First-principles data

Within ωB97X-D3(BJ), the gas-phase reaction Si(OCH3)3(CH2CH2CH3) + SiH(OSiH3)3 → SiH(OCH3)2(CH2CH2CH3) + Si(OCH3)(OSiH3)3 (second reactant: a molecular model of a hydride; surface modeled: silica) is found to have a Si-H distance (new bond in the first product) of 1.49 Å, a Si-H Mayer bond order (new bond in the first product) of 0.96, a Hirshfeld charge on the Si in the first product of 0.45 e, a Si-O distance (new bond in the second product) of 1.62 Å, a Si-O Mayer bond order (new bond in the second product) of 1.24 and a Hirshfeld charge on the Si at the reaction site in the second product of 0.60 e.

the gas-phase DEA reaction PF$_{2}$Br + e⁻ → PF$_{2}$ + Br⁻ was studied in PBE0-D3(BJ)//ωB97X-D3(BJ) (remark: not checked against measurements), where its thermochemical threshold energy at 0 K equals -0.29 eV.

A boron interstitial ($\mathrm{B_{i}}$) in cristobalite-like GeSe$_{2}$ in I$\bar{4}$2d (best-case growth conditions for incorporation, μ_B = -0.11 eV with the elemental standard state as zero) was studied in r²SCAN+rVV10 with HSE06 band edges (remark: a lower state may be missing; not checked against measurements), where its formation energy with Fermi level at valence band top (charge 0) equals 1.88 eV, its formation energy with Fermi level at valence band top (charge -1) equals 3.22 eV and its formation energy with Fermi level in mid gap equals 1.88 eV.

An O atom (bonded to 4 In; 2.73 Å from the defect) at an O vacancy holding two H (charge 0; as two H on metals; the missing O was bonded to 3 In; nearest metals In at 2.0 Å, In at 2.2 Å, In at 2.5 Å, Zn at 2.6 Å and In at 3.6 Å) in a-InGaZnO (In:Ga:Zn = 3:1:1) was studied in r²SCAN (remark: not checked against measurements; a learned potential made the glass; with the core hole its sign may differ), where its initial-state O 1s binding-energy shift (relative to its element's mean in the defect-free film) equals 0.00 eV and its initial-state O 1s binding-energy shift (relative to the same atom without the defect) equals -0.09 eV.

An O atom (bonded to 2 Ga and 1 Zn; 3.54 Å from the defect) at an O vacancy holding one H (charge +1; as H on metal; the missing O was bonded to 1 In and 2 Ga; nearest metals Ga at 1.8 Å, In at 2.1 Å, Ga at 2.8 Å, Ga at 3.2 Å and Ga at 3.2 Å) in a-InGaZnO (In:Ga:Zn = 1:3:2) was studied in r²SCAN (remark: such values missed their lab check; a learned potential made the glass), where its quadrupole coupling C_Q of ¹⁷O equals 4.17 MHz and its field-gradient asymmetry η equals 0.27.

N on O's site in amorphous In-Ga oxide (In:Ga = 1:2) (at an O site originally bonded to Ga at 1.82 Å, In at 2.10 Å, In at 2.21 Å) was studied in HSE (remark: a learned potential made the glass; not checked against measurements, and a related check on crystals missed; a single hole may be bound too weakly; one site in one model), where its effective correlation energy U equals 0.67 eV.

The fluorine-vacancy pair ($\mathrm{F_{O}}$–$\mathrm{V_{Al}}$) in α-Al$_{2}$O$_{3}$ (charge 0, spin 1, about C1 symmetry, nucleus: Al with 6 O at 1.85 to 1.99 Å, 1.86 Å from the atom with the most spin) was studied in DD-PBE0 on HSE06 geometries, where its quadrupole coupling eQVzz/h of ²⁷Al equals -2.20 MHz and its net spin on the atom (in its Voronoi cell) equals -0.004 electrons.

Within HSE06 at r²SCAN's lattice, the silicon-hydrogen pair ($\mathrm{Si_{C}}$–$\mathrm{H_{i}}$) in 4H-SiC in P6$_{3}$mc (4H polytype, charge +1, Cs symmetry, local vibrational mode: the 2nd highest of 3) is found to have a harmonic wavenumber of 1054 cm-1.

Within HSE06 on r²SCAN geometries, an O atom (bonded to 1 In, 1 Ga and 1 Zn; 3.88 Å from the defect) at interstitial H (charge +1; as a hydroxyl; nearest metals Ga at 2.4 Å, Zn at 2.6 Å, In at 2.7 Å, Ga at 2.8 Å and In at 2.9 Å) in a-InGaZnO (In:Ga:Zn = 2:2:1) (remark: such values missed their lab check; a learned potential made the glass) is found to have a quadrupole coupling C_Q of ¹⁷O of 4.97 MHz.

Within scalar-relativistic CCSD(T), an isolated pair of neutral Cu and Ru atoms (lowest electronic state found, relative to the separate atoms) (remark: not checked against measurements) is found to have an interaction energy (0.7 Å apart) of 567.8 eV, an interaction energy (0.8 Å apart) of 327.7 eV, an interaction energy (0.9 Å apart) of 197.8 eV, an interaction energy (1.3 Å apart) of 28.99 eV, an interaction energy (1.4 Å apart) of 17.92 eV and an interaction energy (1.6 Å apart) of 6.387 eV.

one Ga atom on free-standing monolayer 1H-MoSe2 with two neighbouring empty Se columns was studied in HSE06+rVV10 on r²SCAN+rVV10 geometries (remark: the same calculation in r2SCAN+rVV10 missed its lab check), where its binding energy (at its deepest site, against the free atom, positive if bound) equals 3.61 eV, its energy relative to the free atom (at the transition state for passing through) equals -3.53 eV, its energy relative to an adatom on the pristine sheet (at its deepest site) equals -2.27 eV and its energy relative to an adatom on the pristine sheet (at the transition state for passing through) equals -2.18 eV.

a gallium dangling bond back-bonded to three nitrogen atoms near the interface of SiO$_{2}$ on polar GaN faces (0.7 Å into the GaN from interface 1, the Ga face, (0001), of GaN against SiO2, total charge 0, reaction: Ga• + H2O → Ga-OH + H) was studied in HISS (remark: one path at one site in one model; the released atom ends up bonded, not free; an end point may not be fully relaxed; may include a change elsewhere in the stack; not checked against measurements), where its energy of the initial state relative to the neutral dangling bond alone and H2O in the gas equals -1.38 eV and its energy of the transition state relative to the neutral dangling bond alone and H2O in the gas equals 0.50 eV.

Within RPBE on rescaled PBEsol geometries, an isolated 0.42 nm thick (110) slab of Pt in Fm$\bar{3}$m (3 monolayers) is found to have a density of states at the Fermi level of 1.55 states/(eV atom).

Within ωB97M-V/SMD//B3LYP-D4 with 12 explicit outer waters, [In(HPO$_{4}$)(H$_{2}$O)$_{5}$]+ (solvent: water) (octahedral, singlet, ligand bound by 1 phosphoryl O, protonated at phosphoryl O; ligand, in any protonation state: phosphate) is found to have a total intrinsic atomic orbital charge on the outer waters of 0.44 e.

Cl on Sc's site in ScAl in Pm-3m was studied in RPBE + defect scattering theory (remark: not checked against measurements; may depend on the cell's size), where its residual resistivity in the dilute limit equals 48.8 μΩ cm per at.%.

a shorted capacitor of polar (Pca21) Hf0.5Zr0.5O2 (111) between Ru(0001) electrodes (6 cation planes thick, ordered alloy, hcp Ru strained to fit the film, abrupt single-domain model, polarization counted from cubic fluorite, with 1/2 O added for each outermost cation at its top interface, at the bottom electrode) was studied in PBEsol on r²SCAN+rVV10 geometries (remark: the same calculation in r2SCAN+rVV10 missed its lab check; includes any change in the interface's bonding), where its change in the electron barrier on polarization switching (pointing away from the electrode minus toward it) equals -0.15 eV.

The ligand transfer F* + HCl → Cl* + HF, which hands Cl to a top Hf atom (originally bonded to 5 F and 1 O) on a-HfO$_{2}$ with 6.7 F/nm² (1.19 nm² surface cell) was studied in transition-state theory on HSE06-D3(BJ)//r²SCAN+rVV10 (remark: r2SCAN+rVV10 missed its lab check on barriers; a lower path may exist; a more strongly bound state lies off this path; one patch of a glass that a learned potential made; the barrier may be largely the molecule's release from another site; the products lie above the transition state; the surface is metastable, as it has a lower form), where its log10 of the rate constant of crossing the barrier in s⁻¹ (from the adsorbed state, 150 °C) equals 4.7, its log10 of the rate constant of crossing the barrier in s⁻¹ (from the adsorbed state, 250 °C) equals 6.3 and its log10 of the rate constant of crossing the barrier in s⁻¹ (from the adsorbed state, 350 °C) equals 7.4.

non-polar orthorhombic (Pbcn) HfO2 with Se on 6.25% of the anion sites (stress-free, Hf32O60Se4 cell) was studied in r²SCAN+rVV10 (remark: not checked against measurements), where its calculated band gap (counting any defect levels) equals 3.37 eV.

The reaction C3H9OSi* + H2O → C3H10OSi + OH* at a full inhibitor layer of (dimethylamino)trimethylsilane (bound by SiMe3(NMe2) + H* → SiC3H9* + C2H7N; 3.4 per nm²) on OH-terminated amorphous TiO$_{2}$ (4.1 OH nm⁻²) (lateral cell area 1.46 nm², under 10 Pa of gas) was studied in transition-state theory on ωB97M-V//r²SCAN+rVV10 (remark: r2SCAN+rVV10 missed its lab check on layers' densities and losses; one patch of a glass that a learned potential made), where its Arrhenius activation energy of the reaction from the adsorbed state (250 °C) equals 0.74 eV, its log10 of the rate constant of the reaction from the adsorbed state in s⁻¹ (250 °C) equals 4.2, its log10 of the reverse rate constant in s⁻¹ (250 °C) equals 11.7 and its log10 of the reaction probability per collision (250 °C) equals -7.8.

Within r²SCAN on HSE06 geometries, C on O's site next to P on Si's site in α-quartz SiO2 in P3221 (charge 0, spin 1/2, about C1 symmetry, nucleus: C with 1 P at 1.64 Å and 1 Si at 1.77 Å, part of the defect and with the most spin) (remark: in a test radical the isotropic part was over 25% off the all-electron value) is found to have an isotropic ¹³C hyperfine coupling a of 115 MHz and an axial ¹³C hyperfine coupling b (A∥ = a + 2b) of 66.9 MHz.

Within r²SCAN, an O atom (bonded to 3 In and 1 Ga at 2.11 to 2.20 Å) in amorphous oxide of In and Ga in the atomic ratio 1:1 (pristine structure from quench run 2) (remark: such values missed their lab check; a learned potential made the glass) is found to have a quadrupole coupling C_Q of ¹⁷O of -2.53 MHz and a field-gradient asymmetry η of 0.12.

Within GGA-PBEsol, tetragonal (P42/nmc) ZrO2 with La on 12.5% of the cation sites and compensating vacancies on 3.12% of the O sites, with the dopants filling adjacent cation planes in turn, normal to the polar phase's a axis (stress-free, Zr28La4O62 cell) (remark: not checked against measurements; the tetragonal cell is distorted, and is tetragonal only on average; the cell is held, and may deform if free) is found to have a mean optical permittivity of 5.42.

Within RPBE on rescaled rev-vdW-DF2 geometries, substitutional Ge on one Al site 4.7 Å below the Al-terminated θ-CuAl$_{2}$(001) surface (remark: the same calculation in rev-vdW-DF2 missed its lab check on pure metals; not fully relaxed; run without spin, though it may be magnetic) is found to have a substitution energy (Ge taken from solid Ge, Al returned to solid Al) of 0.50 eV.

V_O defect in the interface region of a-Al$_{2}$O$_{3}$ on a-InGaZnO$_{4}$ (2.5 Å into the amorphous InGaZnO4 from interface 2, total charge +1, reaction: H in the O vacancy → the vacancy + H on a nearby anion) was studied in r²SCAN + transition-state theory with a kT/h prefactor (remark: one path at one site in one model; an end point may not be fully relaxed; may include a change elsewhere in the stack; more than one step, with one saddle converged; not checked against measurements), where its log10 of the zero-point-corrected forward rate per second (at 125 °C) equals 2.1 and its log10 of the zero-point-corrected forward rate per second (at 400 °C) equals 6.8.